Compound; Space group; System; observed; Functional; Remark; Surface energy [J/m^2]
Au3In; Pmmn; (100) surface, 9.4 Å film; -; LDA; doubtful: it includes the strain energy of another functional's geometry; 1.04
ordered Hf₀.₅Zr₀.₅N; P-6m2; (11-20) facet, slab thickness = 9.4 Å; -; r2SCAN; -; 2.62
beryllium monoxide; P4₂/mnm; (001) facet, slab thickness = 6.7 Å; -; SevenNet-l3i5+D3(BJ) (machine-learned potential); -; 2.12
Zn2SSe; P63mc; (10-10) surface, 6.7 Å film; -; LDA; doubtful: it includes the strain energy of another functional's geometry; 0.59
PtNiGeSi; P21/m; (010) surface, 3.5 Å film; -; PET-OMat-S (machine-learned potential); -; 0.95
D023-ZrGa₃; -; (100) facet, slab thickness = 8.0 Å; -; PET-OMat-S (machine-learned potential); -; 1.21
rock-salt tantalum(IV) carbide; -; (001) facet, slab thickness = 4.4 Å; TaC (phase not stated): mean surface energy 1.29 J/m² (1373 K); MS2; doubtful: it includes the strain energy of another functional's geometry; 1.97
Co₂Cu; P2/m; (001) facet, slab thickness = 18.2 Å; -; PBE; doubtful: it includes the strain energy of another functional's geometry; 1.92
B19 MoIr; Pmma; (110) surface, 10.6 Å film; -; PBEsol; doubtful: it includes the strain energy of another functional's geometry; 3.52
γ-tin difluoride; P4₁2₁2; (001) facet, slab thickness = 10.2 Å; -; PET-MAD-S 1.6 (machine-learned potential); -; 0.18
V₃GeN; Cmcm; (110) facet, slab thickness = 5.7 Å; -; PET-OMAD-S (machine-learned potential); -; 2.36
AgGaNBr; R3m; (11-20) facet, slab thickness = 6.6 Å; -; PBEsol; -; 0.49
BaSrTiO₄; I4mm; (100) facet, slab thickness = 3.9 Å; -; PBE; doubtful: it includes the strain energy of another functional's geometry; 0.64
ordered Mg₀.₅Zn₀.₅O; R-3m; (10-10) facet, slab thickness = 5.2 Å; -; PBEsol; -; 1.76
FeTeS; Pmn2₁; (100) facet, slab thickness = 9.0 Å; -; LDA+U; doubtful: it includes the strain energy of another functional's geometry; 1.34
WMo₅; P2/m; (100) facet, slab thickness = 8.2 Å; -; PBEsol; -; 3.43
nickel monoaluminide; R-3m; (11-20) facet, slab thickness = 6.8 Å; -; r2SCAN; -; 1.92
rutile titanium(IV) oxide; P4₂/mnm; (110) facet, slab thickness = 13.1 Å; TiO2 (rutile, P42/mnm): mean surface energy 2.2 J/m² (calorimetry); RPBE; -; 0.23
CdMnTe₂; Pmn2₁; (100) facet, slab thickness = 9.2 Å; -; PBE+U; "not the ground state; doubtful: it includes the strain energy of another functional's geometry"; 0.22
Ti₂HgSn; Pmmm; (110) facet, slab thickness = 9.7 Å; -; r2SCAN; doubtful: it includes the strain energy of another functional's geometry; 1.11
chalcopyrite silver indium ditelluride; -; (110) facet, slab thickness = 4.5 Å; -; r2SCAN; -; 0.26
PdAu; P4/nmm; (100) facet, slab thickness = 5.7 Å; -; r2SCAN; doubtful: it includes the strain energy of another functional's geometry; 1.37
rock-salt gallium mononitride; Fm-3m; (001) facet, slab thickness = 10.7 Å; -; WC; -; 1.13
ordered Hg₀.₅Zn₀.₅Te; P3m1; (11-20) facet, slab thickness = 8.9 Å; -; PBEsol; -; 0.18
ε-dititanium nitride; -; (100) facet, slab thickness = 9.9 Å; -; PET-MAD-S 1.6 (machine-learned potential); -; 2.94
Al3In; I4/mmm; (100) surface, 6.3 Å film; -; PET-OMat-S (machine-learned potential); -; 0.55
Ni₃Fe; I4/mmm; (100) facet, slab thickness = 7.1 Å; -; EAM (force field); -; 1.82
BaFe₂PAs; I4mm; (100) facet, slab thickness = 5.7 Å; -; PET-OMat-S (machine-learned potential); -; 1.13
Hg2SSe; P3m1; (11-20) surface, 6.4 Å film; -; PBEsol; -; 0.19
Cd2SSe; P3m1; (11-20) surface, 4.2 Å film; -; r2SCAN; -; 0.32
Cu₂Zn; C2/m; (100) facet, slab thickness = 15.7 Å; -; PET-MAD-S 1.6 (machine-learned potential); -; 1.62
Ti4O5; I4/m; (100) surface, 13.3 Å film; -; CHGNet 0.3.0 (machine-learned potential); -; 0.52